Computed values

LAK on r2SCAN geometries run on non-crystalline InGaZnO4 formed by cooling at 270 kelvin per picosecond, O atom (bonded to 2 In and 2 Zn; 3.97 Å from the defect) at interstitial H (charge -1; as a hydroxyl; nearest metals Ga at 2.4 Å, In at 2.5 Å, Zn at 2.6 Å, In at 2.7 Å and Zn at 2.7 Å) (remark: such values missed their lab check; a learned potential made the glass; it may ionize in a larger cell; metals trap two of the electrons, and in HSE06 such forms are almost never as stable as charge +1; includes a lasting rearrangement of the glass) finished: quadrupole coupling C_Q of ¹⁷O = 2.34 MHz
LAK on r2SCAN geometries run on amorphous Ga-Zn oxide (Ga:Zn = 1:2), O atom (bonded to 2 Ga and 1 Zn; 2.57 Å from the defect) at interstitial H (charge +1; as a hydroxyl; nearest metals Ga at 2.4 Å, Zn at 2.5 Å, Zn at 2.6 Å, Ga at 2.8 Å and Zn at 3.1 Å) (remark: such values missed their lab check; a learned potential made the glass) finished: quadrupole coupling C_Q of ¹⁷O = 4.78 MHz
LAK on r2SCAN geometries run on amorphous In-Zn oxide (In:Zn = 1:3), O atom (bonded to 2 In and 2 Zn; 3.80 Å from the defect) at an O vacancy holding two H (charge +2; as one H on metal and a hydroxyl; the missing O was bonded to 1 In and 3 Zn; nearest metals Zn at 2.0 Å, Zn at 2.3 Å, Zn at 2.4 Å, In at 2.4 Å and Zn at 3.2 Å) (remark: such values missed their lab check; a learned potential made the glass) finished: quadrupole coupling C_Q of ¹⁷O = -2.09 MHz
r²SCAN run on amorphous In2O3, O atom (bonded to 4 In; 2.60 Å from the defect) at interstitial H (charge -1; as H on metal; nearest metals In at 1.8 Å, In at 2.0 Å, In at 2.2 Å, In at 3.0 Å and In at 3.4 Å) (remark: such values missed their lab check; a learned potential made the glass; usually not the lowest form at this charge; includes a lasting rearrangement of the glass) finished: quadrupole coupling C_Q of ¹⁷O = -1.22 MHz, field-gradient asymmetry η = 0.87
r²SCAN run on amorphous ternary oxide containing indium and gallium in a mole ratio of 3 to 1, O atom (bonded to 2 In and 1 Ga; 3.46 Å from the defect) at an O vacancy (charge 0; the missing O was bonded to 1 In and 2 Ga; nearest metals Ga at 1.6 Å, Ga at 1.9 Å, In at 2.0 Å, Ga at 3.2 Å and In at 3.2 Å) (remark: such values missed their lab check; a learned potential made the glass) finished: quadrupole coupling C_Q of ¹⁷O = 4.83 MHz, field-gradient asymmetry η = 0.41